Simulation summary

We ran r2SCAN+U on K7Co8O16 [P4mm] (remark: the magnetic order is undecided) and found that its magnetic moment is 0.0 μB per atom.
When monoclinic Cr2LiNaF6 [Pc] is calculated with r²SCAN, the magnetic moment is 0.0 μB per atom.
When rhombohedral NbRbN2 [R-3m] is calculated with GGA-PBE, the magnetic moment is 0.0 μB per atom.
We ran r2SCAN+rVV10 on monoclinic CuNa3F4 [C2] and found that its magnetic moment is 0.0 μB per atom.
We ran r2SCAN+rVV10 on triclinic Ni2K2Cs4O7 [P-1] and found that its magnetic moment is 0.0 μB per atom.
We ran GGA-PBE on hexagonal ScRbO2 [P63/mmc] and found that its magnetic moment is 0.0 μB per atom.
We ran r2SCAN+U on monoclinic RuCoCl6 [C2] (remark: the magnetic order is undecided) and found that its magnetic moment is 0.1 μB per atom.
We ran HSE on cubic BeAg4F4 [F-43m] and found that its magnetic moment is 0.0 μB per atom.
We ran r²SCAN on rhombohedral vanadium ferrite (Fe2VO4) [R3m] and found that its magnetic moment is 0.3 μB per atom. In experiments on Fe2VO4 (spinel, Fd-3m), the saturation moment per atom is 0.103 μB.
When tetragonal AlNi2Si [P4/mmm] is calculated with r²SCAN, the magnetic moment is 0.0 μB per atom.
When cubic HfRaF6 [Fm-3m] is calculated with GGA-PBEsol, the magnetic moment is 0.0 μB per atom.
We ran r²SCAN on WNiB [Cmcm] and found that its magnetic moment is 0.0 μB per atom.
When tetragonal MnTlCs2F6 [I4/mmm] is calculated with r²SCAN (remark: the magnetic order is undecided), the magnetic moment is 0.4 μB per atom.
When tetragonal Zn4Pd5Li [P4/mmm] is calculated with r²SCAN, the magnetic moment is 0.0 μB per atom.
We ran r2SCAN+rVV10 on tetragonal vanadium(III) oxyfluoride (VOF) [P41212] and found that its magnetic moment is 0.7 μB per atom.
When monoclinic NiCoW2Si2 [C2/m] is calculated with r²SCAN, the magnetic moment is 0.1 μB per atom.
We ran r2SCAN+rVV10 on KAcPoTe [P-6m2] and found that its magnetic moment is 0.0 μB per atom.
When tetragonal FrIO4 [I41/a] is calculated with r²SCAN, the magnetic moment is 0.0 μB per atom.
We ran r2SCAN+D4 on rhombohedral AcLi6Sb3 [R-3m] and found that its magnetic moment is 0.0 μB per atom.
When orthorhombic Nb4B3C [Cmcm] is calculated with GGA-PBE, the magnetic moment is 0.0 μB per atom.
We ran r²SCAN on tetragonal Cu2NpGe2 [I4/mmm] and found that its magnetic moment is 0.0 μB per atom.
We ran r2SCAN+U on monoclinic Yb7Ce2O10 [P2/m] (remark: the magnetic order is undecided) and found that its magnetic moment is 0.1 μB per atom.
We ran HSE06+D3 on NaLaI4 [P2/m] and found that its magnetic moment is 0.0 μB per atom.
When CoHfF6 [P-1] is calculated with r2SCAN+U, the magnetic moment is 0.0 μB per atom.